First-principles data

At the r2SCAN meta-GGA level, monoclinic TaNbO5 (space group Pm, No. 6) (+1% equibiaxial strain in (001)) (remark: doubtful) shows a hole effective mass mh* harmonically averaged over directions of 2.180 mₑ.